First-principles data

| formula | symmetry | experiment | method | conduction-band effective mass [mₑ] |
|---|---|---|---|---|
| LaAgTeSe | #166 | - | r2SCAN+rVV10 | 0.81 |
| Ac2SiBr2 | #164 | - | r2SCAN+rVV10 | 0.38 |
| La2TcO6 | #14 | - | DFT (r2SCAN) | 2.10 |
| ilmenite-type MnSnO3 | - | - | r2SCAN+U | 0.30 |
| K3NaOsO6 | #167 | - | DFT (r2SCAN) | 4.00 |
| Cu2HfSeS2 | #12 | - | DFT (r2SCAN) | 0.69 |
| PtCrGeO6 | #102 | - | DFT (r2SCAN) | 4.20 |
| TbPS | #62 | - | DFT (r2SCAN) | 0.33 |
| LiAgAl2Se4 | #82 | - | DFT (r2SCAN) | 0.22 |
| AcMgTcO6 | #149 | - | DFT (r2SCAN) | 1.30 |
| MgS2O6·6H2O | #2 | - | r2SCAN+rVV10 | 1.10 |
| BaNb2O3(AsO4)2 | #166 | - | DFT (r2SCAN) | 0.89 |
| Ra2IBrF2 | #99 | - | r2SCAN+rVV10 | 0.48 |
| CsMgScS3 | #63 | - | r2SCAN+rVV10 | 1.10 |
| TlGeSbO6 | #163 | - | DFT (r2SCAN) | 0.18 |
| KGaZrBr6 | #163 | - | r2SCAN+rVV10 | 11.00 |
| Cs3KCd2Pb2 | Pm | - | DFT (r2SCAN) | 0.76 |
| RbHg2O2 | #2 | - | DFT (r2SCAN) | 0.85 |
| Tl6CdF8 | #148 | - | DFT (r2SCAN) | 1.10 |
| C3H10NBr | #11 | - | r2SCAN+rVV10 | 1.10 |
| Cd2PdF8 | #12 | - | DFT (r2SCAN) | 6.00 |
| Ba3In2TeO9 | #164 | - | DFT (r2SCAN) | 0.22 |
| C15H15F3N4O2 | #2 | - | r2SCAN+rVV10 | 5.00 |
| C18H22N4O4 | #2 | - | r2SCAN+rVV10 | 4.90 |
| Ba5SnTe6 | #12 | - | r2SCAN+rVV10 | 0.41 |
| P | #10 | P (black phosphorus, Cmce): electron mass = 0.291 m_e (single crystal, cyclotron mass, field perpendicular to ac plane, 1.3-3.2 meV, cyclotron resonance) | r2SCAN+rVV10 | 0.12 |
| PaSBr3 | #12 | - | r2SCAN+rVV10 | 24.00 |
| ordered Cs1.5Na0.5CrO4 | #164 | - | DFT (r2SCAN) | 6.90 |
| BaRhAsO6 | #149 | - | DFT (r2SCAN) | 9.60 |
| Bi4SnTe7 | #164 | - | r2SCAN+rVV10 | 0.26 |
| Ag(XeF2)2(PF6) | #140 | - | r2SCAN+rVV10 | 1.90 |
| C4H2N5NaO | #14 | - | r2SCAN+rVV10 | 9.60 |